Calculated properties

Mn2Fe(001) slab (C2/m), 11.2-Å-thick slab / PBEsol+DMFT / largest persistent d-electron local moment in the paramagnet 1.398 μB / largest instantaneous d-shell moment m_inst 2.504 μB / m*/m_band 1.900
FeCo2Pt(110) slab (P4mm), 7.4-Å-thick slab / HSE (remark: doubtful: it includes the strain energy of another functional's geometry) / E_surf 1.91 J/m²